The neutral oxygen vacancy in MnPd2O6 (manganese palladium oxide) (#162) (27-atom supercell) was studied in optB86b-vdW+U, where its net μ_spin per cell equals 8.997 μ_B and its maximum atom-resolved spin moment equals 3.243 μ_B.